Calculated properties

1. β-Si3N4 in P63/m, interstitial C, net spin 1 μB at charge -1 and 0 μB at charge -2, in a metastable form at charge -2: DD-r2SCAN (remark: one vibration describes it poorly; from an extrapolated curve; such barriers missed their lab check, and real ones can be far lower) classical thermal barrier for hole capture from the 1D configuration-coordinate model, starting charge state -2 2.37 eV
2. monoclinic HfO₂, W-on-Hf substitution, total magnetic moment 2 μB for q = -2 and 1 μB for q = -3, metastable configuration at q = -3: HISS (remark: one charge is never the lowest (negative U); the same atoms are lower as another defect; such barriers missed their lab check, and real ones can be far lower) classical activation energy for electron capture at charge -2, from the CC diagram 0.27 eV
3. 3C-SiC in F-43m, Ni on Si's site, net spin 0 μB at charge +2 and 1 μB at charge +1: HSE06 (remark: such barriers missed their lab check, and real ones can be far lower) classical thermal barrier for hole capture from the 1D configuration-coordinate model, starting charge state +1 0.03 eV, non-radiative hole-capture barrier by Marcus theory, starting from charge state +1 0.03 eV
4. wurtzite GaN, Hg-on-Ga substitution, net spin moment: 2 μB for charge +1, 1 μB for charge 0: HISS (remark: such barriers missed their lab check, and real ones can be far lower) classical thermal barrier for hole capture from the 1D configuration-coordinate model, starting charge state 0 0.00 eV, non-radiative hole-capture barrier by Marcus theory, starting from charge state 0 0.00 eV